{"compound": "Pt2ZrS6", "space_group": "C2/m", "method": "r²SCAN+D3(BJ)", "density [g/cm³]": 6.061, "mean distance to the nearest neighbour [Å]": 2.410, "lattice constant a [Å]": 11.73, "lattice constant b [Å]": 3.578, "lattice constant c [Å]": 9.838, "β of the conventional cell [°]": 116.6}
{"compound": "Zn3MgTeSe3", "space_group": "Pm", "method": "HSE06", "density [g/cm³]": 4.779, "mean distance to the nearest neighbour [Å]": 2.512, "lattice constant a [Å]": 5.875, "lattice constant b [Å]": 4.161, "lattice constant c [Å]": 8.316, "β of the conventional cell [°]": 90.07}
{"compound": "Pd2Cr", "space_group": "Fmmm", "method": "r²SCAN", "density [g/cm³]": 10.08, "mean distance to the nearest neighbour [Å]": 2.680, "lattice constant a [Å]": 3.903, "lattice constant b [Å]": 3.916, "lattice constant c [Å]": 11.41, "mean distance from the Pd site to its 12 nearest neighbours [Å]": 2.756}
{"compound": "D019 Ti3Ga", "space_group": "P63/mmc", "method": "r²SCAN", "density [g/cm³]": 5.481, "mean distance to the nearest neighbour [Å]": 2.784, "lattice constant a [Å]": 5.685, "lattice constant c [Å]": 4.619, "mean distance from the Ga site to its 12 nearest neighbours [Å]": 2.827, "experimental value": "a = 5.741 Å (D0_19 (Ni3Sn type))"}
{"compound": "AlHg4", "space_group": "Immm", "method": "PBEsol", "density [g/cm³]": 12.60, "mean distance to the nearest neighbour [Å]": 3.076, "lattice constant a [Å]": 3.233, "lattice constant b [Å]": 4.199, "lattice constant c [Å]": 16.10, "mean distance from the Hg site to its 12 nearest neighbours [Å]": 3.153}
{"compound": "NaSbSSe", "space_group": "R3m", "method": "r²SCAN", "density [g/cm³]": 4.308, "mean distance to the nearest neighbour [Å]": 2.839, "lattice constant a [Å]": 4.006, "lattice constant c [Å]": 21.28, "mean distance from the Sb site to its 6 nearest neighbours [Å]": 2.829}
{"compound": "Ga3PtSc3Si2", "space_group": "P-62m", "method": "r²SCAN", "density [g/cm³]": 6.492, "mean distance to the nearest neighbour [Å]": 2.613, "lattice constant a [Å]": 6.602, "lattice constant c [Å]": 4.033, "mean distance from the Pt site to its 9 nearest neighbours [Å]": 2.656}
{"compound": "Cd5MgS6", "space_group": "R3", "method": "r²SCAN", "density [g/cm³]": 4.324, "mean distance to the nearest neighbour [Å]": 2.506, "lattice constant a [Å]": 7.168, "lattice constant c [Å]": 20.16, "mean distance from the S site to its 4 nearest neighbours [Å]": 2.530}
{"compound": "Ca3SbBr3", "space_group": "Pm-3m", "method": "r²SCAN", "density [g/cm³]": 3.507, "mean distance to the nearest neighbour [Å]": 3.055, "lattice constant a [Å]": 6.110, "mean distance from the Sb site to its 6 nearest neighbours [Å]": 3.055}
{"compound": "Mo2Al", "space_group": "I4/mcm", "method": "r²SCAN", "density [g/cm³]": 7.903, "mean distance to the nearest neighbour [Å]": 2.555, "lattice constant a [Å]": 6.043, "lattice constant c [Å]": 5.038, "mean distance from the Mo site to its 5 nearest neighbours [Å]": 2.612}
{"compound": "BaGe2O3", "space_group": "Imma", "method": "HSE06", "density [g/cm³]": 4.898, "mean distance to the nearest neighbour [Å]": 2.013, "lattice constant a [Å]": 6.274, "lattice constant b [Å]": 7.864, "lattice constant c [Å]": 9.086, "mean distance from the Ge site to its 3 nearest neighbours [Å]": 1.883}
{"compound": "AgZnZr6", "space_group": "Pm-3", "method": "r²SCAN", "density [g/cm³]": 7.126, "mean distance to the nearest neighbour [Å]": 2.834, "lattice constant a [Å]": 5.517, "mean distance from the Zn site to its 12 nearest neighbours [Å]": 3.082}